Simulation summary

K2MnBr6 in I4/m by r2SCAN+rVV10 => volume 29.0 Å³ per atom